- alpha-quartz silicon(IV) oxide, interstitial carbon, charge -1, C1 symmetry, local vibrational mode: the 2nd highest of 2, an asymmetric Si-C-Si stretch, in a phonon gap: r²SCAN (remark: its lab check passed, but had no case like this) harmonic wavenumber ν̃ 1013 cm-1, harmonic vibrational wavenumber after ¹²C → ¹³C isotopic substitution of the defect's C 992 cm-1, harmonic vibrational wavenumber after ¹⁶O → ¹⁸O isotopic substitution of one O atom near the defect 987 cm-1
- hydroxylated (-111)-oriented monoclinic HfO2 surface with 2.3 × 10¹⁴ terminal and 2.3 × 10¹⁴ bridging OH per cm², band of the antisymmetric Hf-O stretch of O bonded to three Hf (mixed with the skeletal bend at Hf bonded to Br and six O; one mode per cell) at the reacting site after the step O-H* + HfBr4 → O-HfBr3* + HBr, 1.3 nm² supercell: r2SCAN+rVV10 (remark: such values missed their lab check in r2SCAN+rVV10; the product may have lower forms) band position (harmonic approximation) 666 cm-1, harmonic frequency of the deuterated isotopologue (D replacing H) 678 cm-1
- clean Si(001)-2×1, band of the As-H stretch of AsH2 bonded to Si (the lower in wavenumber of 2 such; one mode per cell) at the reacting site after the step AsH3(g) → AsH2* + H* (at neighbouring atoms of two dimers in one row (bare Si and bare Ge)), 2.4 nm² cell: r2SCAN+rVV10 (remark: the product may have lower forms) band position (harmonic approximation) 2117 cm-1, fundamental frequency in the Morse oscillator model 2033 cm-1, harmonic frequency of the deuterated isotopologue (D replacing H) 1507 cm-1
- (0001) surface of β-Si3N4 bearing 6.0 NH2 and 6.0 NH per square nanometer, band of the twist of NH2 bonded to two Si (mixed with the Mo-N stretch of N bonded to Mo and Si; one mode per cell) at the reacting site before the step N-MoF5* + NH3 → N-MoF4(NH2)* + HF (earlier: MoF6 binds at N-H and loses F as HF; one surface proton had also moved), 1.5 nm² supercell: rev-vdW-DF2 (remark: such values missed their lab check in r2SCAN+rVV10) band position (harmonic approximation) 1122 cm-1
- GaN(0001) with NH3 on one quarter of the topmost Ga atoms and NH2 on all the others, band of the rock of NH3 bonded to Ga (mixed with the rock of NH2 bonded to Ga; wag of NH2 bonded to Ga; the lower in wavenumber of 2 such; 5 modes per cell), 1.0 nm² supercell: rev-vdW-DF2 (remark: the slab has an unscreened polarization field) harmonic freq. (intensity-weighted avg.) 879 cm-1
- hydroxyl-terminated α-Al2O3(0001) (15.3 μ-OH/nm²), band of the bend of OH bonded to two Al (the 4th highest in wavenumber of 4 such; one mode per cell) at the reacting site after the step O-H* + MoOCl4 → O-MoOCl3* + HCl, 1.4 nm² supercell: r2SCAN+rVV10 (remark: such values missed their lab check in r2SCAN+rVV10; the product may have lower forms; less sure, as it couples to atoms that were held) band position (harmonic approximation) 765 cm-1
- pristine Ge(001)(2×1), gain peak (mostly the symmetric Si-H stretch of SiH2 bonded to Ge and Si) in the infrared difference spectrum (after less before, reacting groups only, field normal to the surface, 20 cm-1 line width) of the step Si2H6(g) → Si2H5* + H* (at neighbouring atoms of two dimers in one row (bare Ge and bare Ge)), 2.6 nm² supercell: r2SCAN+rVV10 (remark: the product may have lower forms) band position (harmonic approximation) 2184 cm-1
- gaseous MnH2, name: manganese dihydride: ωB97X-D3(BJ) harm. freq. (mode 1/4, ascending) 320 cm-1, harm. freq. (mode 2/4, ascending) 320 cm-1, harm. freq. (mode 3/4, ascending) 1612 cm-1, harm. freq. (mode 4/4, ascending) 1691 cm-1
- 4H-carborundum, oxygen-sulfur pair (O(C)–S(C)), 4H polytype, charge +2, C1 symmetry, local vibrational mode: the only one, in a phonon gap: r²SCAN (remark: its lab check passed, but had no case like this) harmonic wavenumber ν̃ 665 cm-1
- cassiterite (tin(IV) oxide), substitutional carbon on the oxygen site, charge +2, C1 symmetry, local vibrational mode: the 2nd highest of 3, mainly a stretch of O-C: PBEsol at r2SCAN's lattice (remark: its lab check passed, but had no case like this) harmonic wavenumber ν̃ 1246 cm-1